{"compound": "HfGe4SiN8", "space_group": "R3m", "system": "neutral Ge vacancy (6-fold site), 28-site supercell", "method": "DFT-PBEsol", "remark": "doubtful: the moment doesn't fit the electron count, so bands are partly filled on this k-mesh", "net spin moment of the cell [μB]": 1.486, "largest spin moment on one atom [μB]": 0.448}
{"compound": "Ag8Cu", "space_group": "P-1", "method": "DFT-PBEsol", "bulk modulus [GPa]": 123}